PBEsol run on Ba2ZrTiO6 (P4mm, #99) (remark: doubtful: the cell may not be fully relaxed) finished: energy relative to the P4/mmm phase = 0.12 meV atom⁻¹
r2SCAN run on NiCu (Pm-3m, #221) (remark: doubtful: it includes the strain energy of another functional's geometry) finished: energy relative to the P4/mmm phase = 33.39 meV atom⁻¹